Simulation summary

compound, space group, case, theory, (0/+) donor level above the valence band [eV], donor ionization energy (0/+) [eV], acceptor ionization energy (-/0) [eV], (-/0) acceptor level below the conduction band [eV]
monoclinic ZnMo₂O₇, P2₁, "Cl-on-O substitution (ClO), site 2a at 0.25 0.79 0.41", HSE, 3.25, 1.60, 4.76, 0.09